Calculated properties

Task: estimate the r2SCAN result for K substituting for Sr in Sr2SnO4 (Cmce) (1 in 8).
Answer: net spin magnetisation per cell 1 μB and maximum local spin moment 0.564 μB

Q: What does r²SCAN+SOC give for the (110) surface of Ca2LaRh (Cmcm) (3.7 Å film)?
A: The density of electronic states g(E) within roughly 0.2 eV on either side of the Fermi level is 0.814 states/eV per atom.

Q: What does LDA give for neutral antisite selenium on the sulfur sublattice in ordered ZnS0.25Se0.25Te0.5 (Pmm2) (relative to the pure elements, supercell of 32 atoms) (remark: doubtful: it includes the strain energy of another functional's geometry)?
A: The formation energy E_f is 0.31 eV.

Task: estimate the HSE06 result for a (110)-oriented Fe6CoPt2Ni surface (P4mm) (film 3.8 angstroms in thickness).
Answer: work function Φ 4.62 eV

Q: What does r²SCAN+D3(BJ)+SOC give for substitutional sulfur on the bromine site (next to 3 Na and 3 Sn) in a sheet of NaSnBr3 (1 out of 12)?
A: The substitution energy E_sub is 1.76 eV.

Task: estimate the r2SCAN result for a neutral vacant tungsten site (site 1 of 2) in W2Mo3AlN6 (P3m1) (calculated in a cell of 48 atoms).
Answer: avg. 1NN radial relaxation around the defect (+ outward, − inward) 0.072 Å and largest atomic shift in the host crystal 0.407 Å

Task: estimate the PBEsol result for a (001) film of Cr3Co (about 8 Å thick ({110} on the underlying cubic axes), with Cu for the outermost Co) (remark: doubtful).
Answer: density of electronic states g(E) within roughly 0.2 eV on either side of the Fermi level 1.065 states/eV per atom, spin polarisation of the electronic states near the Fermi level 31.68 % and maximum local spin moment 1.997 μB

Task: estimate the r2SCAN result for the (10-10) surface of Sc3FeGa3Sn2 (P-62m) (12.0 Å film).
Answer: density of electronic states g(E) within roughly 0.2 eV on either side of the Fermi level 0.477 states/eV per atom

Task: estimate the HSE06 result for a (100)-oriented ordered CdS0.2Te0.8 surface (I-4m2) (film 9.0 angstroms in thickness).
Answer: valence band maximum below the vacuum level 5.79 eV

Task: estimate the PET-OMAD-S (machine-learned potential) result for In3Bi3SeS7 (Cm).
Answer: heat of formation -0.41 eV/atom

Q: What does BEEF-vdW give for a (010)-oriented ordered In0.5Ga0.5BAs2 surface (P1) (film 3.7 angstroms in thickness)?
A: The conduction band minimum below the vacuum level is 4.12 eV.

Task: estimate the HISS result for Cu2NiIn (P4/nmm).
Answer: theoretical Eg 0.00 eV

Task: estimate the GAM result for a neutral Cu-on-Pt antisite in RhPt2Cu5 (I4/mmm) (32-atom cell, from the pure elements) (remark: doubtful: it includes the strain energy of another functional's geometry).
Answer: formation energy E_f 0.01 eV

Task: estimate the HSE06 result for the (010) surface of MgInBr3 (Pnma) (3.9 Å film).
Answer: conduction band minimum below the vacuum level 2.40 eV

Task: estimate the PBEsol+SOC result for a (11-20)-oriented LiCeCu2P2 surface (P-3m1) (film 7.9 angstroms in thickness).
Answer: surface energy σ 1.27 J/m2

Task: estimate the PBEsol result for Mg2Ir5CuB2 (P4/mbm) (remark: doubtful).
Answer: density of electronic states g(E) within roughly 0.4 eV on either side of the Fermi level 0.517 states/eV per atom